DFT results

r2SCAN gives an O atom (bonded to 3 In and 1 Zn; 3.09 Å from the defect) at an O vacancy (charge +2; the missing O was bonded to 3 In; nearest metals In at 1.9 Å, In at 2.0 Å, In at 2.2 Å, In at 3.7 Å and In at 3.9 Å) in amorphous In-Zn-O with In:Zn = 5:1 (remark: such values missed their lab check; a learned potential made the glass) a ¹⁷O quadrupolar coupling constant C_Q of -1.58 MHz and a quadrupole asymmetry parameter η of 0.78.
r2SCAN+rVV10//rev-vdW-DF2 gives adsorbed CH2CHNCH2 on Al-terminated NiAl(100) (remark: the same calculation in rev-vdW-DF2 missed its lab check on binding energies) an adsorption free energy in the harmonic approximation at 200 °C and 10 Pa of -2.21 eV, an adsorption free energy in the harmonic approximation at 300 °C and 10 Pa of -1.91 eV and an adsorption free energy in the harmonic approximation at 400 °C and 10 Pa of -1.62 eV.
LAK with a full core hole on r2SCAN geometries predicts that an O atom (of a hydroxyl; neighbours Ga at 1.86 Å (which has 4 O), Ga at 2.04 Å (5 O); H at 1.007 Å; 1.01 Å from the defect) at interstitial H (charge +1; as a hydroxyl; nearest metals Ga at 2.3 Å, Ga at 2.5 Å, Zn at 2.6 Å, Ga at 2.6 Å and Zn at 3.1 Å) in amorphous Ga-Zn-O with Ga:Zn = 5:1 (broadening = 1 eV, energy calibrated to expt. ZnO peak) (remark: such values missed their lab check; a learned potential made the glass) has an O K-edge onset energy (σ = 0.25 Mb) of 533.25 eV, an O K-edge XAS centroid (528–548 eV) of 540.14 eV, an energy of the 1st of 3 peaks in the oxygen K-edge X-ray absorption spectrum of 534.3 eV, a hν at the 2nd of 3 O K-edge absorption maxima of 540.4 eV and an O K-edge XANES peak position (peak 3 of 3) of 545.1 eV.
r2SCAN predicts that an O atom (bonded to 4 Zn; 3.48 Å from the defect) at interstitial H (charge +1; as a hydroxyl; nearest metals Zn at 2.2 Å, Zn at 2.5 Å, In at 2.7 Å, In at 2.8 Å and Zn at 2.8 Å) in amorphous In-Zn-O with In:Zn = 1:3 (remark: such values missed their lab check; a learned potential made the glass) has a ¹⁷O quadrupolar coupling constant C_Q of 1.28 MHz and a quadrupole asymmetry parameter η of 0.57.
r2SCAN with a full core hole gives an O atom (neighbours In at 2.00 Å (which has 4 O), In at 2.12 Å (6 O), In at 2.16 Å (6 O); 2.0 Å from the defect) at an O vacancy (charge +2; the missing O was bonded to 3 In and 1 Zn; nearest metals In at 2.0 Å, Zn at 2.4 Å, In at 2.5 Å, In at 2.6 Å and Zn at 3.2 Å) in amorphous In-Zn oxide (In:Zn = 2:1) (1 eV broadening, energy scale calibrated to ZnO's measured peak) (remark: not checked against measurements; a learned potential made the glass) an O K-edge absorption cross section at the 1st of 3 peaks of 1.02 Mb, an absolute height of the 2nd of 3 peaks in the oxygen K-edge absorption spectrum of 0.59 Mb and an O K-edge XAS peak height (absolute cross section, 3rd of 3 peaks) of 0.58 Mb.
r2SCAN+rVV10 gives the reaction Zr* + 4 F* + 2 PEt3(g) → ZrF4(PEt3)2(g) at the added Zr atom (originally bonded to 6 F) on β-ZrF4(100) with one added ZrF4 unit (1.54 nm² cell) (remark: not checked against measurements) an energy of the overall reaction per atom removed of 0.18 eV.
rev-vdW-DF2 gives an ordered monolayer of the alcohol C10H5F17O (R-OH → RO* + H*, R = 1H,1H,2H,2H-perfluorodecyl, H* on a surface anion) on bare rutile GeO2(110) (2.8 molecules per nm², 1 per cell) (remark: sensitive to the slab's thickness) a no. of gauche bonds in tails of 0 per cell, an avg. no. of bonds to substrate of 1 per molecule and an adsorbate–surface O–Ge bond length of 1.87 Å.
harmonic transition-state theory on optB88-vdW//rev-vdW-DF2 gives the reaction Ti(CH3NCH2)(N(CH3)2)Cl2* → Ti(N(CH3)2)Cl2* + CH3NCH2* on Si/Ti-terminated Ti5Si3(0001) (remark: the same calculation in rev-vdW-DF2 missed its lab check on barriers; the program warned about an electronic state) a log10 of the forward rate constant in s⁻¹ at 200 °C of 11.7, a log10 of the forward rate constant in s⁻¹ at 300 °C of 11.9, a log10 of the forward rate constant in s⁻¹ at 400 °C of 12.0 and a log10 of the site-normalized backward rate constant in s⁻¹ at unit coverages, 300 °C of 2.6.
rev-vdW-DF2 gives the band of the bend of OH bonded to three Hf (mixed with the bend of OH bonded to two Hf; the lower in wavenumber of 2 such; one mode per cell) at the reacting site before the step O-H* + O-HfCl3* → (O)2HfCl2* + HCl (earlier: HfCl4 binds at O-H and loses Cl as HCl; one surface proton had also moved) on hydroxylated (001) face of monoclinic-phase HfO2 with bridge-bonded OH at an areal density of 7.6 nm⁻² (supercell cross-section 1.1 nm²) (remark: such values missed their lab check in r2SCAN+rVV10; less sure, as it couples to atoms that were held) a harmonic frequency ω of 594 cm⁻¹.
RPBE//rev-vdW-DF2 gives the reaction Ir(C2H4)2(Cp)* + O* → Ir(cyclo[CCHCHCHCH])(C2H4)2* + OH* on Ir(211) (remark: this method puts whole depositions too far uphill; an adsorbate's ring lies on the surface, and has nearly left its metal) a ΔE_rxn (species adsorbed separately) of -0.40 eV.
PBEsol predicts that substitutional Zn on the Al site at the Σ3 (111)[1-10] symmetric tilt grain boundary of CsCl-type RuAl (one segregated atom for every 0.62 nm² of boundary) (remark: not checked against measurements) has a lowest segregation energy, referenced to a substitutional site in bulk RuAl (negative values favour segregation) of -0.59 eV.
HSE06-D3(BJ)//r2SCAN+rVV10 gives the reaction Si(Me2amd)* + H(Me2amd)(g) → Si(Me2amd)2* + H* (on O) (Me2amd = N,N'-dimethylacetamidinate) at a top Si atom (originally bonded to 4 O) on amorphous SiO2 at a free-OH density of 1.4 nm⁻² (1.45 nm^2 surface supercell) (remark: not checked against measurements; a state may be metastable; another Si also takes a fifth neighbour, which the equation doesn't show; one patch of a glass that a learned potential made; the site is in a strained three-membered ring; the surface is metastable, as it has a lower form) an energy change on ligand uptake of -0.10 eV.
HSE06 gives Hf_Si-Si_N in β-Si3N4 (charge 0, spin 1/2, on the N site with 3 Si at a mean 1.74 Å, about C1 symmetry, nucleus: Si with 1 N at 2.03 Å and 2 Si at 2.34 to 2.35 Å, part of the defect and with the most spin) a spin density integrated over the atom's Voronoi cell of 0.419 electrons, a s-projected spin magnetization within the atom's PAW sphere of 0.014 electrons, a p-orbital spin population in the atom's PAW sphere of 0.162 electrons and a Nd↑ − Nd↓ in the atom's PAW sphere of 0.003 electrons.
r2SCAN on HSE06 geometries predicts that Al_Ga-Cd_Ga in GaN (charge 0, spin 1/2, about Cs symmetry, nucleus: Ga with 4 N at 1.93 to 1.95 Å, 1.94 Å from the atom with the most spin, mean of 2 alike) (remark: the isotropic part lacks core polarization; in a test radical the isotropic part was over 25% off the all-electron value) has an isotropic hyperfine parameter a(⁶⁹Ga) of -77.4 MHz and a Ga-69 dipolar hyperfine constant A_dip (A∥ = A_iso + 2A_dip) of 1.77 MHz.
r2SCAN gives Ni on Zn's site in ZnTe [F-43m] (in its lowest form at each charge) (remark: not checked against measurements) a relaxation volume in charge state 0 of -5.9 Å3, a dE_f/dε for biaxial strain in the (001) plane, tension positive, q = 0 of 17 meV/%, a minimum ∂E_form/∂ε over orientations, uniaxial tension along [110] with lateral relaxation, charge state 0 of -2 meV/% and a rate of change of the formation energy with uniaxial-stress tensile strain along [110], q = 0, highest value over orientations of 19 meV/%.
r2SCAN ΔSCF on r2SCAN+rVV10 geometries predicts that a surface O atom (bonded to 2 Cu, and to C of the adsorbate; 0.1 Å above the adsorbate-free surface's top heavy atom) beside intact adsorbed Mo(CO)6 on pristine Cu2O (111) facet (surface coverage 0.81 nm⁻²) (remark: its lab check passed, but had no case like this; another termination may be more stable; the surface is metastable, as it has a lower form; partly dissociated, with a bond stretched by over 18%; includes a rearrangement of the slab; a bond of the surface opens) has an O 1s CLS in the initial-state approximation, relative to the substrate peak of 0.49 eV.